Calculated properties

We ran r2SCAN+SOC on HfTi2Zn3 (P4/mmm) and found that its theoretical band-gap energy is 0.00 eV.
When HfWSn (I4/mmm) is calculated with HSE06 (remark: without LO-TO splitting), the highest Γ-point phonon frequency is 212 cm^-1.